DFT results

Crystal; Space group; System; Method; Tensile surface stress averaged over directions [N/m]
CaGaN; P4/nmm; (110) surface, ending in CaGaN over CaGaN; r2SCAN; 1.4
orthorhombic TiV2C2(001); Immm, orthorhombic; a half-occupied layer of Ti termination above C; r2SCAN; 0.8
monoclinic Li2SnS3(101); C2/c, monoclinic; Li2SnS3 termination above Li2SnS3; r2SCAN; 0.8
trigonal InRu2O6(0001); P-3m1, trigonal; In termination above 3 O; r2SCAN; 0.4
tetragonal ThSiSe(103); I4/mmm, tetragonal; a half-occupied layer of Si termination above Se; r2SCAN; 1.3
CePdSb2; P4/nmm; (101) surface, ending in Sb over PdSb; r2SCAN; 0.6
tetragonal SrNi2P2(001); I4/mmm, tetragonal; a half-occupied layer of Sr termination above P; r2SCAN; 0.9
hexagonal Zr3Cu4Ge2(10-10); P-62m, hexagonal; Zr termination above Ge; r2SCAN; 2.0
orthorhombic TlBF4(101); Pnma, orthorhombic; Tl termination above 2 F; r2SCAN; 0.2
trigonal Pt2ZnAl2(01-11); P-3m1, trigonal; Al termination above Pt; r2SCAN; 0.5
beta-NbON(001); -; N termination above O; r2SCAN; 2.6
tetragonal Fe3Co4Si(001); I4/mmm, tetragonal; a half-occupied layer of FeSi termination above 2 Co; r2SCAN; 2.7